{"formula": "PdPbI6", "sg": "R-3m", "case": "+1.5% biaxial strain in the (0001) plane", "xc": "vdW-DF3-opt1", "remark": "doubtful: the average over energy may be far from the value at the Fermi level itself, and can even change the other way", "density of states within about 0.2 eV of the Fermi level [states/eV per atom]": 0.558}
{"formula": "Mo₄AuGeC₂", "sg": "P-6m2", "case": "uniaxial strain ∥ [11-20]: -0.8%", "xc": "HISS", "density of states within about 0.2 eV of the Fermi level [states/eV per atom]": 0.373, "energy relative to the unstrained cell [meV/atom]": 0.725, "uniaxial stress, positive in tension [GPa]": -2.151}
{"formula": "Ir₄Au₅", "sg": "I4/mmm", "xc": "MGGAC", "density of states within about 0.2 eV of the Fermi level [states/eV per atom]": 0.691}
{"formula": "Ru₄Ni", "sg": "Immm", "xc": "vdW-DF-cx", "density of states within about 0.2 eV of the Fermi level [states/eV per atom]": 0.997}
{"formula": "BaSnBi₂", "sg": "Cmcm", "case": "(100) biaxial strain, ε = +2%", "xc": "GGA-PBEsol", "density of states within about 0.2 eV of the Fermi level [states/eV per atom]": 0.463, "energy relative to the unstrained cell [meV/atom]": 3.523, "mean in-plane stress, positive in tension [GPa]": 0.884}
{"formula": "LiMgPtBi", "sg": "F-43m", "xc": "rMS-RPBEl", "density of states within about 0.2 eV of the Fermi level [states/eV per atom]": 0.204, "mean Fermi velocity [10⁵ m/s]": 6.556}
{"formula": "Sc₂HfIn", "sg": "P4/mmm", "xc": "GGA-PBEsol", "density of states within about 0.2 eV of the Fermi level [states/eV per atom]": 0.946, "mean Fermi velocity [10⁵ m/s]": 3.151, "shear modulus (Hill average) [GPa]": 47.07, "Young's modulus (Hill average) [GPa]": 118.2, "elastic constant C11 [GPa]": 141.8, "elastic constant C12 [GPa]": 29.95}
{"formula": "BaCo₆As₂", "sg": "P4/mmm", "case": "(001) biaxial strain, ε = +2.4%", "xc": "GGA-PBEsol", "density of states within about 0.2 eV of the Fermi level [states/eV per atom]": 1.069, "spin polarisation near the Fermi level [%]": -33.68, "largest spin moment on one atom [μB]": 1.779, "mean in-plane stress, positive in tension [GPa]": 1.336}
{"formula": "RbTiBr₃", "sg": "P6₃/mmc", "case": "under biaxial strain of -2.4% in the (11-20) plane, other dimensions fixed", "xc": "OFR2", "density of states within about 0.2 eV of the Fermi level [states/eV per atom]": 0.444}
{"formula": "Ta₂SC", "sg": "P6₃/mmc", "xc": "r²SCAN", "density of states within about 0.2 eV of the Fermi level [states/eV per atom]": 0.386}
{"formula": "BaAu2", "sg": "P6/mmm", "xc": "OFR2", "density of states within about 0.2 eV of the Fermi level [states/eV per atom]": 0.319, "mean Fermi velocity [10⁵ m/s]": 6.753}
{"formula": "MgCo₂Sn", "sg": "P4/mmm", "xc": "N12-SX", "density of states within about 0.2 eV of the Fermi level [states/eV per atom]": 0.159, "mean Fermi velocity [10⁵ m/s]": 9.539}
{"formula": "antiperovskite Sc3InN", "sg": "Pm-3m", "case": "at 1.5 GPa", "xc": "r²SCAN", "density of states within about 0.2 eV of the Fermi level [states/eV per atom]": 0.472}
{"formula": "LuPd₂Sb", "sg": "Fm-3m", "xc": "PBEsol+SOC", "density of states within about 0.2 eV of the Fermi level [states/eV per atom]": 0.282, "mean Fermi velocity [10⁵ m/s]": 5.422}
{"formula": "Cr₃Re₄", "sg": "I4/mmm", "xc": "MS2", "density of states within about 0.2 eV of the Fermi level [states/eV per atom]": 0.917}
{"formula": "CuNi₅Sb₂", "sg": "I4/mmm", "xc": "GGA-PBEsol", "density of states within about 0.2 eV of the Fermi level [states/eV per atom]": 0.907}
{"formula": "FeNi₂Te₄", "sg": "C2/m", "xc": "r²SCAN", "density of states within about 0.2 eV of the Fermi level [states/eV per atom]": 0.645, "spin polarisation near the Fermi level [%]": -18.40, "largest spin moment on one atom [μB]": 1.907}
{"formula": "LaY3Co2In2", "sg": "Cm", "case": "+2% biaxial strain in the (001) plane, other dimensions held", "xc": "GGA-PBEsol", "density of states within about 0.2 eV of the Fermi level [states/eV per atom]": 0.745, "energy relative to the unstrained cell [meV/atom]": 7.367, "mean in-plane stress, positive in tension [GPa]": 2.482}
{"formula": "CoPt₃Ni₄", "sg": "Imm2", "case": "(100) biaxial strain, ε = +2%", "xc": "LDA (VWN)", "density of states within about 0.2 eV of the Fermi level [states/eV per atom]": 1.419, "spin polarisation near the Fermi level [%]": -53.45, "largest spin moment on one atom [μB]": 1.867}
{"formula": "SnPtSSe₃", "sg": "P3m1", "case": "strained +1.5% in shear between [0001] and [11-20]", "xc": "rev-vdW-DF2", "density of states within about 0.2 eV of the Fermi level [states/eV per atom]": 0.099, "energy relative to the unstrained cell [meV/atom]": 0.214, "shear stress [GPa]": 0.204}
{"formula": "Co₄PtAl₅", "sg": "P4/mmm", "xc": "MS-B86bl", "density of states within about 0.2 eV of the Fermi level [states/eV per atom]": 0.285}
{"formula": "Ti₆IrCo", "sg": "I4/mmm", "xc": "r²SCAN", "density of states within about 0.2 eV of the Fermi level [states/eV per atom]": 1.042, "spin polarisation near the Fermi level [%]": -0.22, "largest spin moment on one atom [μB]": 1.371}
{"formula": "HfZn₃Ga₃", "sg": "R-3m", "case": "(0001) biaxial strain, ε = -1.5%", "xc": "GGA-PBEsol", "density of states within about 0.2 eV of the Fermi level [states/eV per atom]": 0.259, "energy relative to the unstrained cell [meV/atom]": 5.910, "mean in-plane stress, positive in tension [GPa]": -3.784}
{"formula": "ZrTiPd₂Cu₂Al₂", "sg": "P-4m2", "case": "uniaxial strain ∥ [001]: +2.25%", "xc": "r2SCAN-L", "density of states within about 0.2 eV of the Fermi level [states/eV per atom]": 0.463, "energy relative to the unstrained cell [meV/atom]": 1.694, "uniaxial stress, positive in tension [GPa]": 1.265}